DFT results

At the ωB97M-V//ωB97X-D3(BJ) level, the gas-phase dissociative electron attachment e⁻ + SiMe4 → SiMe3⁻ + CH3 (remark: not checked against measurements) shows a minimum energy thermochemically required for the reaction at 0 K of 3.10 eV. According to r²SCAN + T-matrix and Boltzmann transport, a substitutional silver impurity at the carbon site (Ag(C)) in 4H-SiC [P63mc] (4H polytype, hexagonal (h) C site, charge +3, no free-carrier scattering, averaged over directions) (remark: this method missed its lab check on dopants that give free carriers; the defect's scattering is probably a little low) has a 300 K lattice thermal conductivity at a defect density of 1E17 cm-3 of 425 W m-1 K-1, a κ_L at room temperature with 1 × 10¹⁸ defects/cm³ of 405 W m-1 K-1, a phonon thermal conductivity at room temperature and a defect density of 1 × 10¹⁹ cm⁻³ of 329 W m-1 K-1 and a lattice thermal conductivity κ_L (300 K, 1e20 defects/cm³) of 148 W m-1 K-1. According to RPBE, H2O adsorbed on bare Rh(111) (coverage 1.01 per nm², intact) (remark: the same calculation in r2SCAN+rVV10 missed its lab check) has an adsorption energy (negative if bound) of -0.12 eV. At the rev-vdW-DF2 level, SiMe4 adsorbed on bare RuAl(110) (coverage 1.00 per nm², intact) (remark: the same calculation in r2SCAN+rVV10 missed its lab check) shows an adsorption energy (negative if bound) of -0.60 eV. At the HSE06 + Boltzmann transport with a constant mean free path level, Zr3Rh5 [Cmcm] (r2SCAN structure, axes b < c < a) (remark: the same calculation in r2SCAN missed its lab check) shows an apparent Hall density at T = 295 K based on the magnitude of the average R_H of 5.17 ×10²² cm⁻³ and a Hall-effect mobility at 295 K per nm of carrier mean free path of 0.453 cm² V⁻¹ s⁻¹. At the optB88-vdW//rev-vdW-DF2 level, Al(N(CH3)2) adsorbed on Mo(111) (remark: the same calculation in rev-vdW-DF2 missed its lab check) shows an E_form using solid Al and CH4, NH3 and H2 gases as references of -0.88 eV. According to PBE0-D3(BJ), the gas-phase reaction Si(NHiPr)(OMe)3 → SiH(OMe)3 + HN=CMe2 (remark: not checked against measurements) has a ΔH^‡(298 K), single step of 291.8 kJ mol⁻¹ and a one-step activation entropy at 298 K and 1 bar of -22 J/(mol K). At the ωB97X-D3(BJ) level, gaseous IrI(CO)3 (name: tricarbonyliodoiridium) shows an iridium–iodine distance of 2.614 angstrom, a shortest Ir–C bond length (central atom to ligand) of 1.873 angstrom, a longest Ir–C distance from the central atom to a ligand of 1.943 angstrom, a smallest angle between two Ir–C bonds at the same Ir atom of 93 deg, a widest C–Ir–C angle of 174 deg and a smallest C–Ir–I bond angle of 87 deg. At the r2SCAN level, oxygen atom at a regular site near the amorphous Al2O3/amorphous InGaZn4O7 interface (3.0 Å into the amorphous Al2O3 from interface 2, total charge +1, reaction: O-H → H on another O, sought towards the channel's middle) (remark: one path at one site in one model; only H's modes are counted; not checked against measurements) shows a ZPE(TS) − ZPE(initial state), H isotope of -0.126 eV, a zero-point correction to the forward migration or reaction barrier for ²H of -0.089 eV, a zero-point energy correction to the reverse barrier for hydrogen of -0.143 eV, a zero-point vibrational energy correction to the reverse activation barrier, deuterium isotope of -0.101 eV, a ZPE(final state) − ZPE(initial state), H isotope of 0.018 eV and a zero-point energy contribution to ΔE of reaction, with deuterium of 0.012 eV. According to scalar-relativistic r²SCAN, an isolated O⁰–Sb⁰ atom pair (lowest electronic state found) has an energy of the HOMO with the atoms 0.2 Å apart of -6.04 eV, an energy of the HOMO with the atoms 0.25 Å apart of -5.89 eV, an energy of the HOMO with the atoms 0.3 Å apart of -5.50 eV, an energy of the HOMO with the atoms 0.35 Å apart of -4.52 eV, an energy of the HOMO with the atoms 0.4 Å apart of -3.91 eV and an energy of the HOMO with the atoms 0.45 Å apart of -4.08 eV. According to LAK, BaAg [Pnma] (r2SCAN structure, axes b < c < a) has an average Fermi velocity of 3.80 ×10⁵ m/s. At the r²SCAN+rVV10 level, a 6-atom Rh cluster on bare TiN(111), ending in Ti (lowest form found, unreacted with the surface) (remark: this method missed its lab check; a larger cell may hold a lower, longer shape; the slab's magnetism may be an artefact) shows a per-atom energy with the bulk metal as zero of -0.63 eV, a binding energy per atom relative to free atoms (positive = bound) of 6.42 eV, a splitting energy into 4-atom + 2-atom adsorbed clusters of 0.46 eV and a splitting energy into 3-atom + 3-atom adsorbed clusters of 0.49 eV. At the r²SCAN-D4/SMD//B3LYP-D4 with no outer waters level, the aqueous equilibrium [Cu(H2O)6]²⁺ + NCS⁻ ⇌ [Cu(NCS)(H2O)5]⁺ + H2O (ligand, in any protonation state: thiocyanate) (remark: the same calculation in ωB97M-V/SMD missed its lab check; the method's mean absolute error on like measurements is 8.8 log units) shows a common logarithm of the equilibrium binding constant at 25 °C of 9.1. At the PBEsol level, H_i at the CoSi2(111)/Ru(0001) CSL interface (Si-terminated CoSi2) (one solute atom per 0.86 nm², matched at 7:13 surface cells, rotated by 5.2°, Ru strained by 2% and 2%) (remark: the same calculation in r2SCAN missed its lab check; an idealized interface, with no sites tried inside the Ru; the conductor would break within itself first) shows an effect of solute on work of separation, per solute atom, Rice-Wang (positive = cohesion-enhancing, negative = embrittling), Ru-side fracture surface carrying the solute of -0.63 eV. According to r²SCAN ΔSCF, an O atom (neighbours Zn at 1.88 Å (which has 4 O), Zn at 2.02 Å (4 O), Zn at 2.02 Å (4 O), In at 2.30 Å (4 O); 2.54 Å from the defect) at an O vacancy holding two H (charge 0; as two H on metals; the missing O was bonded to 2 In, 1 Ga and 1 Zn; nearest metals In at 2.1 Å, Zn at 2.2 Å, Ga at 2.3 Å, In at 2.6 Å and Zn at 3.0 Å) in amorphous InGaZnO4 (remark: not checked against measurements; a learned potential made the glass) has an O 1s chemical shift in binding energy, referenced to the average of all O sites in the defect-free film of -0.74 eV. At the rev-vdW-DF2 level, NH3* on NH-precovered Ru(0001), 9.8 NH nm⁻² (1.02 nm² cell) (remark: this method missed its lab check on clean surfaces; the layer rearranges into a higher form than its reference, and a lower one may exist) shows an adsorption energy E_ads (negative = bound) of -0.51 eV and an E_ads − E_ads(clean surface), positive if weaker of 0.68 eV. According to r2SCAN, an O atom (bonded to 3 In and 1 Ga; 3.73 Å from the defect) at an O vacancy holding one H (charge -1; as H on metal; the missing O was bonded to 2 In and 2 Zn; nearest metals Ga at 1.6 Å, In at 1.6 Å, Zn at 2.1 Å, Ga at 3.2 Å and Zn at 3.4 Å) in amorphous oxide with a metal composition of In:Ga:Zn = 3:1:1 (remark: such values missed their lab check; a learned potential made the glass; it may ionize in a larger cell; metals trap two of the electrons, and in HSE06 such forms are almost never as stable as charge +1) has a ¹⁷O QCC (C_Q) of 3.40 MHz and an asymmetry parameter η of the electric field gradient tensor of 0.15. According to r²SCAN ΔSCF, an O atom (neighbours Zn at 1.85 Å (which has 4 O), Ga at 1.85 Å (4 O), Ga at 1.88 Å (4 O)) in amorphous In-Ga-Zn oxide (In:Ga:Zn = 1:3:2) (defect-free, quenched sample 4) (remark: not checked against measurements; a learned potential made the glass) has an O 1s chemical shift in binding energy, referenced to the average of all O sites in the defect-free film of 0.75 eV. At the LDA on r²SCAN+rVV10 geometries level, an unsupported 2-cation-layer (111) slab cleaved from ferroelectric o-HfO2 (Pca21) (polar axis c, with 4 H2O taken up on each face per 45 Å² cell) (remark: not checked against measurements) shows a bulk energy difference ΔE, parent phase minus monoclinic (P21/c) phase of 48.6 meV per cation. At the r2SCAN level, a regular As-As bond with added 2 H near the interface of Al2O3 on As-terminated In0.5Ga0.5As(001) (1.2 Å into the In0.5Ga0.5As from interface 1, the upper As-terminated (001) face of In0.5Ga0.5As against Al2O3) (remark: one site in one model; not checked against measurements) shows a binding energy (positive if bound) relative to 2 separate atoms of interstitial H 9.1 Å into the In0.5Ga0.5As (Fermi level at the CBM of In0.5Ga0.5As) of 1.73 eV. At the RPBE//r²SCAN+rVV10 level, the reaction B2H6(g) → BH3* + BH3(g) (dissociative adsorption) at the two atoms of one dimer (bare Ge and bare Ge) on Ge(001)-(2×1):Cl surface, apart from the reacting sites (2.56 nm² cell) (remark: r2SCAN+rVV10 missed its lab check on barriers; the products lie above the transition state; the saddle covers only part of the step) shows a forward reaction barrier from the adsorbed state of 0.95 eV, an energy of the transition state above the separated reactants of 0.94 eV and an energetic span δE, max(E_j − E_i) with state j after state i, desorption included of 1.16 eV. According to PBE0-D3(BJ), gaseous Ti(NH2)(OMe)3 has a permanent electric dipole moment of 0.88 D, a HOMO level of -7.05 eV, a computed energy difference between the LUMO and the HOMO of 6.40 eV, a ZPE of 392.8 kJ mol⁻¹, a S° at T = 298 K of 493 J/(mol K) and a strongest infrared absorption peak, harmonic wavenumber of 1194 cm^-1. At the transition-state theory on optB88-vdW//r²SCAN+rVV10 level, the reaction [C2H3O2]* + MoOF4 → F* + [C2H3O2]MoOF3 at a full inhibitor layer of acetic acid (bound by AcOH + OH* → C2H3O2* + H2O; 3.4 per nm²), less one molecule per cell, on a-SiO2 slab with 4.1 surface OH per nm² (1.45 nm² cell, gas at 10 Pa) (remark: not checked against measurements; from a constrained structure, not a true saddle; one patch of a glass that a learned potential made; the slab has a lower form; with estimated vibrations) shows an activation energy of the reaction from the adsorbed state, from the local Arrhenius slope at 400 °C of 0.60 eV, a base-10 logarithm of the unimolecular rate constant from the adsorbed state in s⁻¹ at 400 °C of 8.8, a log10 of the back-reaction rate constant in s⁻¹ at 400 °C of 7.9 and a log10 of the reactive sticking probability at 400 °C of -1.7. According to r²SCAN + T-matrix and Boltzmann transport, a substitutional molybdenum impurity at the tin site (Mo(Sn)) in rutile SnO2 (charge +2, no free-carrier scattering, averaged over directions) (remark: this method missed its lab check on dopants that give free carriers; the defect's scattering is probably a little low; the change in the bonds probably reaches beyond the atoms calculated) has a defect density required to reduce the lattice thermal conductivity by 10% at room temperature of 2.3e+19 cm^-3 and a defect density required to reduce the lattice thermal conductivity by 50% at room temperature of 3.5e+20 cm^-3.